At the PBEsol level, MoZr3N4 in P-6m2 (on the lattice of HfZr3N4) shows an average DOS within approximately ±0.2 eV of the Fermi level of 0.580 states/eV per atom.